DFT results

optB88-vdW predicts that Hf3Se2Te4 in P-3m1 (remark: without LO-TO splitting) has a highest Γ-point phonon frequency of 206 cm^-1.
HSE06 predicts that MgInGaSiO6 in R3 has a V/N of 9.8 Å³ per atom.
OFR2 gives delta-U2Ti a DOS within ~0.2 eV of E_F of 1.410 states/eV per atom and an average v_F of 2.262 10⁵ m/s.
PBEsol predicts that Cu2AuIn4 in C2/m (remark: without LO-TO splitting) has a highest Γ-point phonon frequency of 191 cm^-1.
PBEsol gives BeCdZnSe3 in Imm2 a m_e* of 0.12 m_0.
MACE-MPA-0 (machine-learned potential) gives Ta2Nb2VC5 in R3m (+1.5% biaxial strain in the (0001) plane, other dimensions held) an E_strained − E_unstrained of 11.48 meV/atom and an average in-plane stress (tensile positive) of 10.83 GPa.
r2SCAN gives Zr4Ru8SnGe3 in Pm-3m a V/N of 15.6 Å³ per atom.
PBEsol gives Zr4MoGe3 in I4/mcm a lowest optical phonon frequency at Γ (imaginary shown as negative) of 92.41 cm^-1.